First-principles data

Formula, Symmetry, Method, Result
TiMn3O8, R-3m, HSE06, calculated minimum direct band gap 3.31 eV
Ni2RhIr2, P-3m1, r2SCAN+SOC, MCA constant 7.18 MJ/m³; magnetic anisotropy energy (MAE) 1.4 meV per magnetic atom; μ₀H_K 66 T; κ (magnetic hardness) 10.93; theoretical maximum energy product 15 kJ/m³; spin magnetization 0.27 T
Sr2Ca2As2O, I4/mmm, r2SCAN+rVV10, effective hole mass parallel to the ab plane 0.36 m₀; hole effective mass along [001] 8.7 m₀
Rh4Sc5Si6, Immm, r2SCAN, mean Bader atomic volume of scandium 11.0 Å3; mean Bader atomic volume of rhodium 20.9 Å3; mean Bader atomic volume of silicon 17.7 Å3
Pd2Mg, I4/mmm, r2SCAN, interband imaginary permittivity ε″ at 3 eV 9.1; interband imaginary permittivity ε″ at 5 eV 5.5
ZnIr3Y2, R-3m, r2SCAN, "bare intraband plasma frequency ħω_p 3.76 eV; minimum principal-axis bare plasma energy ħω_p,min 3.54 eV; lowest plasmon energy 12.40 eV; −ε′/ε″ (633 nm) 0.02; solar absorptance α_s (opaque) 39 %; visible light transmission (VLT) through a 10 nm film 22 %"
Gd2Pt, Pnma, r2SCAN, m(Pt) -0.05 μ_B
tungsten diselenide (WSe2), P-6m2, r2SCAN shifted to the HSE06 gap+SOC, calculated onset–gap separation (E_onset − E_gap) 0.14 eV; energy at which direct absorption first reaches 10 per micrometre 2.27 eV; direct absorption coefficient at 589 nm 6.3 per μm; photovoltaic efficiency limit of a 0.5 μm film from direct optical transitions 25.7 %
IrTa3Hf2, P6_3/mmc, r2SCAN, "resistivity × MFP, worst axis 18.7 ×10⁻¹⁶ Ω m²"
Tl2PdSr, Cmcm, r2SCAN, volume-normalised absorption cross-section of a small spherical particle in water over 400–700 nm 20 μm²/μm³; volume-normalised absorption cross-section of a small spherical particle in water over 700–1350 nm 5.8 μm²/μm³
GaSi2HS, R3m, r2SCAN+rVV10, magnitude of C_Q(H) 0.095 MHz; highest nuclear quadrupole resonance frequency of hydrogen 0.072 MHz; sulfur electric field gradient (V_zz) -9.12 ×10²¹ V/m²; EFG asymmetry parameter η at the S site 0.00; magnitude of C_Q(S) 15.3 MHz; highest nuclear quadrupole resonance frequency of sulfur 7.65 MHz
TcSr2NaH6, Fm-3m, r2SCAN, mean Bader atomic volume of sodium 8.2 Å3; mean Bader atomic volume of strontium 18.8 Å3; mean Bader atomic volume of technetium 18.7 Å3; mean Bader atomic volume of hydrogen 9.3 Å3
M-terbium tantalate, -, r2SCAN, closest Ta–O contact distance 1.86 Å; closest Tb–O contact distance 2.31 Å
AuRhSr3, P2_1/c, r2SCAN, enthalpy of formation -0.4 eV atom⁻¹
terbium formate (Tb(HCO2)3), R3m, r2SCAN, B/G ratio 2.43; P-wave velocity V_P 6.04 km/s; transverse elastic wave velocity v_t 3.11 km/s; mean sound velocity v_m 3.49 km/s; Θ_D 490 K; minimal lattice thermal conductivity (k_min) 1.5 W/m-K
Chevrel-phase Mo6HgS8, -, r2SCAN, Fermi-level density of states 0.55 per eV per atom
ordered YAs0.25P0.75, Cmmm, r2SCAN, interband imaginary permittivity ε″ at 3 eV 8.9; interband imaginary permittivity ε″ at 5 eV 8.7
MgK2Br2Cl2, I4/mmm, r2SCAN+rVV10, valence-band separation E_v1 − E_v2 0.00 eV
SnZr6Mg, P-6m2, r2SCAN, bulk modulus B_0 94 GPa
Na2RhP2, P4/mbm, r2SCAN, Fermi-level density of states 0.22 per eV per atom
Ba10CuZn4W5O30, P-1, r2SCAN+U, enthalpy of formation -2.7 eV atom⁻¹
Ga2Ni9Ti, P4/mmm, r2SCAN, interband imaginary permittivity ε″ at 0.5 eV 43; interband imaginary permittivity ε″ at 0.75 eV 52; interband imaginary permittivity ε″ at 1 eV 56; interband imaginary permittivity ε″ at 1.25 eV 62; interband imaginary permittivity ε″ at 1.5 eV 58; interband imaginary permittivity ε″ at 2 eV 27
Cs2Li2CoO4, P-1, r2SCAN+U, closest Co–O contact distance 1.76 Å; closest Li–O contact distance 1.91 Å; closest Cs–O contact distance 2.90 Å
Sr2La6Cu3IrO16, C2/m, r2SCAN, molecular-field ordering temperature 379 K
Cr5BaS8, C2/m, r2SCAN, mean Bader atomic volume of barium 25.6 Å3; mean Bader atomic volume of chromium 9.8 Å3; mean Bader atomic volume of sulfur 23.0 Å3
Sc2Zn16Al, R3m, r2SCAN, lightness (L*) 82; colour parameter a* 1; b* -4; CIELAB chroma C* 4
Pt5CoMn2, Pbam, r2SCAN, Fermi-level DOS including spin-orbit effects 0.52 per eV per atom; cohesive energy with SOC 5.05 eV atom⁻¹
ErBiW2O9, Pnma, r2SCAN, mean Bader atomic volume of erbium 12.6 Å3; mean Bader atomic volume of bismuth 19.8 Å3; mean Bader atomic volume of tungsten 9.5 Å3; mean Bader atomic volume of oxygen 13.9 Å3
CdTcO4Br, C2/m, HSE06, calculated minimum direct band gap 2.86 eV; calculated band gap including spin-orbit coupling 2.82 eV
Mg30ZnCoO32, P4/mmm, r2SCAN+U, magnitude of C_Q(Co) 108 MHz; highest nuclear quadrupole resonance frequency of cobalt 23.2 MHz
SnZrSe3S, Pmn2_1, r2SCAN+rVV10, onset of interband transitions 0.60 eV; solar absorptance α_s (opaque) 69 %; visible light transmission (VLT) through a 10 nm film 51 %; spectral width of the hyperbolic regime 0.00 eV; average interband ε₂ between 800 and 2500 nm 3.2
Mg2MnO4, Cmmm, r2SCAN+U, hole effective mass along [001] 3.3 m₀; b-axis hole effective mass 5.4 m₀; effective mass of holes in the a direction 7.6 m₀